Computed values

Formula & Symmetry & Theory & Result \\
\hline
rubidium cerium silver selenide Rb2CeAg2Se4 & No. 12 & r2SCAN+rVV10 & mean Bader effective charge QB of Rb 0.80 e; mean Bader effective charge QB of Ag 0.22 e; mean Bader effective charge QB of Ce 1.84 e; mean Bader effective charge QB of Se -0.97 e \\
BaYbSi4N7 & No. 186 & DFT (r2SCAN) & mean Bader effective charge QB of Ba 1.48 e; mean Bader effective charge QB of Yb 2.07 e; mean Bader effective charge QB of Si 3.13 e; mean Bader effective charge QB of N -2.30 e \\
thorium niobium oxide ThNb3O9 & No. 11 & DFT (r2SCAN) & mean Bader effective charge QB of Th 2.84 e; mean Bader effective charge QB of Nb 2.75 e; mean Bader effective charge QB of O -1.23 e \\
MgTi2In3 intermetallic & No. 123 & DFT (r2SCAN) & mean Bader effective charge QB of Mg 1.49 e; mean Bader effective charge QB of Ti 0.86 e; mean Bader effective charge QB of In -1.07 e \\
magnesium niobium selenide MgNb2Se4 & No. 12 & DFT (r2SCAN) & mean Bader effective charge QB of Mg 1.68 e; mean Bader effective charge QB of Nb 1.35 e; mean Bader effective charge QB of Se -1.09 e \\
potassium magnesium oxide K6MgO4 & No. 186 & DFT (r2SCAN) & mean Bader effective charge QB of K 0.77 e; mean Bader effective charge QB of Mg 1.70 e; mean Bader effective charge QB of O -1.58 e \\
BaSrYNbO6 & P-1 & DFT (r2SCAN) & mean Bader effective charge QB of Ba 1.57 e; mean Bader effective charge QB of Sr 1.64 e; mean Bader effective charge QB of Y 2.21 e; mean Bader effective charge QB of Nb 2.87 e; mean Bader effective charge QB of O -1.38 e \\
Y5Pd2Al intermetallic & No. 140 & DFT (r2SCAN) & mean Bader effective charge QB of Y 1.37 e; mean Bader effective charge QB of Pd -2.14 e; mean Bader effective charge QB of Al -2.48 e \\
Ca5Ni3 intermetallic & No. 140 & DFT (r2SCAN) & mean Bader effective charge QB of Ca 1.18 e; mean Bader effective charge QB of Ni -1.97 e \\
chromium oxide Cr2O5 & No. 2 & r2SCAN+U+rVV10 & mean Bader effective charge QB of Cr 2.14 e; mean Bader effective charge QB of O -0.85 e \\
SrFe2(SO3)4 & P2/m & r2SCAN+U & mean Bader effective charge QB of Sr 1.72 e; mean Bader effective charge QB of Fe 2.01 e; mean Bader effective charge QB of S 2.64 e; mean Bader effective charge QB of O -1.36 e \\
Sc2Cu3Ga5 intermetallic & No. 36 & DFT (r2SCAN) & mean Bader effective charge QB of Sc 1.54 e; mean Bader effective charge QB of Cu -0.69 e; mean Bader effective charge QB of Ga -0.20 e \\